Computed values

## H at an interstitial site in low-density amorphous InGaZnO4, ρ = 5.24 g cm⁻³, S3 (168-atom structural model)
r2SCAN results
remark: a learned potential made the glass; not checked against measurements; the RPA puts such levels lower in energy
Ec − E(+1/-1) between the ground-state sites of the two charge states (q = -1: hydride only): -0.83 eV
E_CBM − ε(+1/-1), each charge state in its own ground-state site: -0.43 eV